DFT results

Compound; Space group; Theory; Remark; Calculated Eg [eV]; lab value
trigonal Bi₂Li₃Tb; P3̄m1, #164; HSE; 4f levels left out; 0.00; -
pyrochlore La2Hf2O7; Fd-3m; GW (G0W0 from r²SCAN); -; 6.47; La2Hf2O7 (Fd-3m): band gap 5.6 eV (film, photoconductivity)
monoclinic Lu₂O₇Ti₂; P2₁, #4; HSE; -; 4.72; -
Cs3Pu2Cl8; P-1; HSE; -; 0.56; -